Simulation summary

| Crystal | System | Functional | Remark | ²H quadrupole coupling constant C_Q [MHz] | Asymmetry parameter of the nuclear quadrupole interaction |
|---|---|---|---|---|---|
| InGaZnO4 with an amorphous structure | H atom (neighbours Ga at 1.61 Å (which has 3 O), Zn at 1.75 Å (3 O); nearest O at 2.53 and 2.66 Å) at interstitial H (charge -1; as H on metal; nearest metals Ga at 1.6 Å, Zn at 1.7 Å, In at 2.9 Å, Zn at 3.0 Å and Zn at 3.5 Å) | HSE06 on r²SCAN geometries | such values missed their lab check, which had only other elements; a learned potential made the glass; usually not the lowest form at this charge; includes a lasting rearrangement of the glass | 0.057 | 0.65 |